Simulation summary

[r2SCAN with HSE06 band edges] α-Al2O3 (space group R-3c), interstitial N (remark: a lower state may be missing; an unsure finite-size correction; the host's gap may be too narrow): (+3/+1) thermodynamic transition level above the valence band edge = 2.29 eV, (+3/+1) thermodynamic transition level below the conduction band edge = 5.82 eV
[DFT (r2SCAN)] HfZrO4 (space group Pc), interstitial H, polar orthorhombic phase, Hf and Zr in alternate (001) planes, charge -1, C1 symmetry, local vibrational mode: the 2nd highest of 3: proportion of the vibrational mode's kinetic energy localised on the hydrogen of the defect = 0.96
[B2GP-PLYP-D3(BJ)//ωB97X-D3(BJ)] gas-phase dissociative electron attachment e⁻ + ZnEt2(SMe2) → ZnEt(SMe2) + C2H5⁻ (remark: not checked against measurements): thermochemical onset at 0 K = 3.16 eV
[rev-vdW-DF2//r2SCAN+rVV10] bare W(110), reaction MoO2Cl2 → MoO2Cl* + Cl* at a full inhibitor layer of 3-hexyne (bound by hexyne → C6H9* + ½ H2; 3.4 per nm²), 1.48 nm² cell (remark: not checked against measurements; the top may be a constrained point on the way into the layer): transition-state energy referenced to the reactants at infinite separation = 0.12 eV
[rev-vdW-DF2] surface reaction CH3(ads) + O(ads) → CH2(ads) + OH(ads) on Ru(10-11) (remark: this method missed its lab check): ΔE‡ from the separately adsorbed reactants = 1.37 eV
[harmonic transition-state theory on r2SCAN+rVV10//rev-vdW-DF2] Al(CH3)2_ads + MoF6_ads → Al(CH3)2F_ads + MoF5_ads over Mo(110) (remark: the same calculation in rev-vdW-DF2 missed its lab check on barriers; a pose with a barely broken bond is lower; only an estimate, as no saddle converged): log10 of the site-normalized backward rate constant in s⁻¹ at unit coverages, 300 °C = -5.5
[scalar-relativistic CCSD(T)] an isolated pair of neutral K and Hf atoms, lowest electronic state found, head-on collision, by centre-of-mass energy (remark: not checked against measurements): r_min at 300 eV = 0.836 Å, r_min at 1000 eV = 0.599 Å
[DFT (PBEsol)] (In, Li) co-doped anatase TiO2 (2 In_Ti + 2 Li_i in 8 f.u.), lowest arrangement found, stress-free, space group P1 (remark: not checked against measurements): lowest zone-centre optical mode frequency (26-atom cell, LO–TO splitting neglected) = 70 cm^-1, highest Γ-point optical phonon frequency (26-atom cell, without LO-TO splitting) = 792 cm^-1
[r2SCAN on r2SCAN+rVV10 geometries] adsorbate-free Y2O3(111) in the bixbyite structure, Mo atom (in ClMoO2; bonded to 2 O and Cl, and to 2 O of the surface) of reacted MoO2Cl2 (split into ClMoO2 (on O and Y) and Cl (on Y)), coverage 0.52 per nm² (remark: other products may be lower; less sure, as electrons probably drifted into a level that the hole pulls down): QTAIM charge of Mo in the presence of the core hole, including the hole's charge = 2.26 e, adsorbate Bader electron gain in the core-hole state (overstates charge transfer) = 0.71
[LAK on r2SCAN geometries] amorphous In-Ga-Zn-O (In:Ga:Zn = 4:1:1), In atom (bonded to 6 O; 3.27 Å from the defect) at interstitial H (charge +1; as a hydroxyl; nearest metals Ga at 2.5 Å, In at 2.5 Å, In at 2.5 Å, Zn at 2.7 Å and In at 3.3 Å) (remark: such values missed their lab check, which had only other elements; a learned potential made the glass): QCC C_Q for In-115 = -137 MHz
[HSE06 on r2SCAN geometries] a-Ga-Zn-O (cation ratio Ga:Zn = 5:1), Ga atom (neighbours O at 1.78, 1.85, 1.85 and 1.88 Å; nearest metal Zn at 2.99 Å; 3.89 Å from the defect) at an O vacancy (charge +1; the missing O was bonded to 3 Ga; nearest metals Ga at 1.6 Å, Ga at 2.0 Å, Ga at 2.1 Å, Zn at 3.1 Å and Ga at 3.1 Å) (remark: a learned potential made the glass; this form is never the stable one in HSE06): s contribution to the local spin moment in the PAW sphere = 0.002 electrons, l = 1 projected spin population in the atom's PAW augmentation sphere = 0.002 electrons, l = 2 spin population in the atom's PAW augmentation sphere = 0.001 electrons
[RPBE on rescaled r2SCAN geometries] Nb (columbium) (space group Im-3m), freestanding nanowire (growth direction [110], diameter 0.63 nm), 8 atoms per repeat, 300 K, current along the wire (remark: not checked against measurements; very sensitive to the Fermi level): ballistic conductance G_b = 2.69 G₀, G_ballistic/A = 0.662 ×10¹⁵ S/m², area-normalized ballistic conductance relative to bulk = 0.361, σ/σ_bulk in the constant relaxation time approximation with τ = τ_bulk = 0.213
[LAK on r2SCAN geometries] a-Ga-Zn-O (cation ratio Ga:Zn = 2:1), O atom (neighbours Ga at 1.80 Å (which has 3 O), Zn at 1.98 Å (5 O), Zn at 1.98 Å (5 O); 2.04 Å from the defect) at an O vacancy holding one H (charge 0; as H on metal; the missing O was bonded to 2 Ga and 1 Zn; nearest metals Ga at 1.6 Å, Ga at 1.8 Å, Zn at 2.1 Å, Ga at 3.2 Å and Ga at 3.3 Å) (remark: not checked against measurements; a learned potential made the glass; this form is never the stable one in HSE06): ¹⁷O isotropic hyperfine coupling constant = -28.9 MHz, smallest-magnitude principal component of the oxygen-17 hyperfine interaction = -15.6 MHz, ¹⁷O hyperfine principal value (intermediate in magnitude) = -15.9 MHz, principal ¹⁷O hyperfine coupling constant of largest magnitude = -55.1 MHz
[DFT (r2SCAN)] CuAl2 (copper dialuminide) (space group I4/mcm), Ti_Al + O_i defect complex, θ phase structure, 96-site supercell, 2.05 Å apart, sharing no host neighbours, O beside 3 Al: nearest O–Al separation = 1.87 Å
[PBEsol on HSE06 geometries] β-trisilicon tetranitride (space group P6_3/m), B_Si–C_N complex, charge -1, spin 1/2, on the N site with 3 Si at a mean 1.73 Å, about Cs symmetry, nucleus: N with 3 Si at 1.73 to 1.74 Å, 2.86 Å from the atom with the most spin, mean of 2 alike: a_iso(¹⁴N) = 5.07 MHz, ¹⁴N anisotropic hyperfine constant b (A∥ = a + 2b) = 3.27 MHz, ¹⁴N quadrupole coupling constant e²qQ/h = -1.84 MHz, ∫(ρ↑ − ρ↓) dV over the atom's Voronoi cell = 0.062 electrons
[transition-state theory on HSE06-D3(BJ)//r2SCAN+rVV10] OH-terminated amorphous SiO2 (4.1 OH nm⁻²), HfCl4 adsorbed on a full inhibitor layer of HCOOH (bound by HCOOH + OH* → CHO2* + H2O; 4.1 per nm²), 1.45 nm² cell, gas at 10 Pa (remark: not checked against measurements; one patch of a glass that a learned potential made; the slab has a lower form; with estimated vibrations): log10(θ) at adsorption-desorption equilibrium for the intact molecule, 250 °C, reactions ignored = -1.4